DFT results

DFT (r2SCAN) predicts that Fe2PtSe9 (iron platinum selenide) (P2_1) has a mean atomic volume of 20.4 Å^3/atom.